Computed values

- Au4AgSn3 (Pmm2), -1% uniaxial strain along [001]: PET-OMat-S (machine-learned potential) total energy per atom referenced to zero strain 0.170 meV/atom, uniaxial stress σ (positive in tension) -0.229 GPa